DFT results

Q: What does HISS give for F on C's site next to a vacancy of Si in 4H-SiC [P63mc] (on the hexagonal site of C and the quasi-cubic site of Si, net spin 0 μB at charge -1 and 1 μB at charge -2, in a metastable form at charge -2) (remark: such values missed their lab check)?
A: The emission width at 0 K (hole capture at charge -2) is 0.49 eV.

Task: estimate the PW6B95-D3(BJ)//ωB97X-D3(BJ) result for the gas-phase abstraction WO2Cl2 + CH3 → WO2Cl + CH3Cl (remark: the same calculation in ωB97M-V missed its lab check on transition metals' reaction enthalpies; strong spin-orbit coupling is left out).
Answer: reaction enthalpy at 298 K 90.8 kJ/mol

Task: estimate the RPBE-D3//r2SCAN+rVV10 result for SH adsorbed on hydroxylated α-Al₂O₃(0001) with 15.3 × 10¹⁴ bridging OH per cm² (associative (non-dissociative) adsorption at 0.73 nm⁻²) (remark: not checked against measurements).
Answer: adsorption energy (negative if bound) -0.62 eV

Task: estimate the ωB97M-V//r2SCAN+rVV10 with a CCSD(T) cluster correction result for the reaction O-SiMe3* + H2O → O-H* + SiMe3(OH) (inhibitor's displacement; following O-H* + SiMe3(NMe2) → O-SiMe3* + HNMe2; the grafted Si is bonded to one O of the surface) on α-cristobalite SiO2(101) with 4.9 single silanols per nm² (1.63 nm² cell) (remark: not checked against measurements).
Answer: adsorption energy before reaction (negative if bound) -0.62 eV, reaction energy (from the separated reactants to the separated products) 0.55 eV, reaction energy (from the separated reactants to the adsorbed products, before desorption) -0.30 eV and desorption energy of the gaseous product 0.85 eV

Task: estimate the B2GP-PLYP-D3(BJ)//ωB97X-D3(BJ) result for the removal of one chlorine atom from an isolated NbCl₄ molecule to leave NbCl₃ (remark: not checked against measurements).
Answer: bond dissociation energy at 0 K 4.18 eV

Q: What does PBEsol on r2SCAN+rVV10 geometries give for a free-standing (11-20) film of 2 cation layers cut from α (corundum, R-3c) Ga2O3 (indexed on a 5.0 × 5.0 × 13.4 Å cell, bare) (remark: not checked against measurements; it may have no barrier to the lower form; only metastable)?
A: The surface energy (mean of both faces) is 1.47 J/m2, the energy relative to the bulk β (C2/m) phase is 910.7 meV per cation and the magnitude of the difference between its faces' vacuum levels is 0.00 eV.

Q: What does r2SCAN+rVV10 give for the reaction Ti-O + H2O → Ti-OH + H-O of one molecule with one Ti-O bond in a-TiO₂ (attack on Ti bonded to 5 O, cleaving one 1.82 Å bond to O that bridges 2 Ti at 146°, site chosen for low product energy) (remark: a learned potential made the glass; other bonds change too)?
A: The zero-point correction to the energy of the molecule beside the bond before it reacts (relative to the free gas and the empty glass) is 0.10 eV.

Task: estimate the HSE06-D3(BJ)//r2SCAN+rVV10 result for the etch step (*Si)(*SiH)SiF2 + HF(g) + H2O(g) → (*Si)SiF3 + *SiH2 + H2O(g) (HF breaking the Si-Si chain bond, with H2O as the proton's relay; once the site has reacted with 1 HF) on Si(110) surface with each topmost Si atom bonded to one H atom (cell area 1.25 nm²) (remark: r2SCAN+rVV10 missed its lab check on barriers; a lower path may exist).
Answer: activation barrier (from the adsorbed state) 1.50 eV, transition-state energy (relative to the separated reactants) 0.74 eV and reverse barrier (from the adsorbed products) 1.52 eV

Q: What does scalar-relativistic r2SCAN give for an isolated pair of neutral Zr and Re atoms (lowest electronic state found, spin-unrestricted)?
A: The net number of unpaired spins (0.35 Å apart) is 1, the net number of unpaired spins (0.4 Å apart) is 3, the net number of unpaired spins (0.45 Å apart) is 1, the net number of unpaired spins (0.5 Å apart) is 1, the net number of unpaired spins (0.6 Å apart) is 1 and the net number of unpaired spins (0.7 Å apart) is 1.

Q: What does r2SCAN-D4/SMD//B3LYP-D4 with 12 explicit outer waters give for [Ni(H₂O)₆]²⁺(aq) + CH₄N₂O(aq) ⇌ [Ni(CH₄N₂O)(H₂O)₅]²⁺(aq) + H₂O (ligand, in any protonation state: urea) (remark: the same calculation in ωB97M-V/SMD missed its lab check; the method's mean absolute error on like measurements is 1.9 log units; a structure keeps a stray imaginary mode)?
A: The log10 of the binding constant at 25 °C is 1.0.

Task: estimate the transition-state theory on r2SCAN+rVV10 result for the reaction [C2H3O2]* + Mo(NMe2)4 → NMe2* + [C2H3O2]Mo(NMe2)3* (Mo(NMe2)4 = tetrakis(dimethylamido)molybdenum) at a full inhibitor layer of acetic acid (bound by AcOH → C2H3O2* + ½ H2; 7.4 per nm²) on bare W(110) (1.48 nm² cell, gas at 10 Pa) (remark: not checked against measurements; from a constrained structure, not a true saddle; the final products' energy is unknown; with estimated vibrations).
Answer: log10 of the net rate per site in s⁻¹, ignoring competing reactions (150 °C) -100.1, log10 of the net rate per site in s⁻¹, ignoring competing reactions (250 °C) -82.1 and log10 of the net rate per site in s⁻¹, ignoring competing reactions (350 °C) -69.9

Task: estimate the HSE result for (Y, Nb)-codoped t-ZrO₂ (P42/nmc) with dopants on 3.12% and 3.12% of cation sites, respectively (stress-free, Zr₃₀YNbO₆₄ SQS supercell, one configuration) (remark: not checked against measurements).
Answer: shortest edge of the pseudocubic cell 5.079 Å, middle edge of the pseudocubic cell 5.083 Å and longest edge of the pseudocubic cell 5.208 Å

Task: estimate the CCSD(T)//PBE0-D3(BJ) result for the gas-phase reaction HfCl2(OH)2 → HfCl(OH)2 + Cl (remark: not checked against measurements).
Answer: bond dissociation enthalpy at 298 K 509.3 kJ/mol

Task: estimate the HSE result for Y adatom on free-standing monolayer 2H-MoS₂ (remark: the same atoms are lower as another defect; the spin is unsure; such sites, shapes and spins missed their lab check).
Answer: net spin moment (charge +1) 2 μB

Q: What does unimolecular rate theory on CCSD(T)//PBE0-D3(BJ) give for gaseous CH3F (10 Pa in 100 Pa of N2) (remark: the same calculation in ωB97M-V missed its lab check on main-group rates)?
A: The log10 of the total one-step unimolecular decomposition rate in s⁻¹ (100 °C) is -43.5, the log10 of the total one-step unimolecular decomposition rate in s⁻¹ (200 °C) is -31.6, the log10 of the total one-step unimolecular decomposition rate in s⁻¹ (300 °C) is -23.9 and the log10 of the total one-step unimolecular decomposition rate in s⁻¹ (400 °C) is -18.5.

Task: estimate the LAK on r2SCAN geometries result for an In atom (bonded to 6 O; 2.59 Å from the defect) at interstitial H (charge +1; as a hydroxyl; nearest metals Zn at 2.2 Å, In at 2.5 Å, In at 2.6 Å, Ga at 2.6 Å and In at 2.7 Å) in amorphous InGaZnO₄ (remark: such values missed their lab check, which had only other elements; a learned potential made the glass).
Answer: quadrupole coupling C_Q of ¹¹⁵In -148 MHz

Task: estimate the RPBE result for a H adatom on Ni(100) (remark: the same calculation in r2SCAN+rVV10 missed its lab check on barriers).
Answer: hopping diffusion barrier in the easiest direction 0.069 eV

Task: estimate the r2SCAN+rVV10 result for W adatom on free-standing monolayer 2H-WS₂.
Answer: most stable charge with Fermi level in mid gap 0.00 e

Task: estimate the rev-vdW-DF2 result for the TiBr₂ adsorbate on a Si/Ti-terminated (131) slab of C54-type TiSi₂ (bulk axes a < b < c) (remark: this method missed its lab check).
Answer: formation energy (against Ti(s), HBr(g) and H2(g)) -5.30 eV

Q: What does CCSD(T)//ωB97X-D3(BJ) give for the gas-phase ion-pair formation e⁻ + PHEt → PEt⁺ + H⁻ + e⁻ (remark: not checked against measurements)?
A: The thermochemical threshold energy at 0 K is 10.66 eV.

Q: What does ωB97M(2)//PBE0-D3(BJ) give for the gas-phase reaction InH2(NHMe) → InH + MeNH2 (remark: not checked against measurements)?
A: The reaction enthalpy at 298 K is 25.8 kJ/mol.

Task: estimate the r²SCAN result for an O atom (bonded to 4 In; to 3 In and 1 Zn without the defect; 2.55 Å from the defect) at interstitial H (charge -1; as H on metal; nearest metals Zn at 1.7 Å, In at 2.1 Å, Ga at 2.2 Å, In at 3.2 Å and In at 3.7 Å) in amorphous In-Ga-Zn oxide (In:Ga:Zn = 4:1:1) (remark: such values missed their lab check; a learned potential made the glass; usually not the lowest form at this charge; includes a lasting rearrangement of the glass).
Answer: quadrupole coupling C_Q of ¹⁷O 2.98 MHz and field-gradient asymmetry η 0.74

Q: What does GGA-PBEsol give for antiperovskite La₃AlC (r2SCAN-optimized geometry)?
A: The mean Fermi velocity is 3.48 ×10⁵ m/s.

Task: estimate the transition-state theory on r2SCAN+rVV10 result for the reaction [C5H6O2]H* + Ru(EtCp)2 → [C5H6O2]Ru(EtCp)* + EtCpH (Ru(EtCp)2 = bis(ethylcyclopentadienyl)ruthenium) at a full inhibitor layer of acetylacetone (enol) (bound by Hacac → C5H7O2* + ½ H2; 2.5 per nm²) on bare Ru(0001) (1.57 nm² cell, gas at 10 Pa) (remark: not checked against measurements; with estimated vibrations).
Answer: log10 of the prefactor of the reaction from the adsorbed state in s⁻¹ (250 °C) 12.8 and log10 of the rate constant of the reaction from the adsorbed state in s⁻¹ (250 °C) -12.1